Computed values

Hf$_2$Ag (space group I4/mmm) (DFT-r2SCAN optimised crystal structure) was studied in HSE, where its resistivity–mean free path product for transport along a, constant-λ approximation equals 19.1 ×10⁻¹⁶ Ω m², its (ρ₀λ)_c, constant mean free path equals 29.3 ×10⁻¹⁶ Ω m² and its resistivity scaling figure of merit ρλ (constant-λ approximation, from orientation-averaged σ) equals 21.6 ×10⁻¹⁶ Ω m². Within LAK, CoSn-type NiIn (remark: not checked against measurements) is found to have a resistivity–mean free path product for transport along a, constant-λ approximation of 36.5 ×10⁻¹⁶ Ω m², a (ρ₀λ)_c, constant mean free path of 6.09 ×10⁻¹⁶ Ω m² and a ρλ averaged over directions at constant λ of 13.7 ×10⁻¹⁶ Ω m².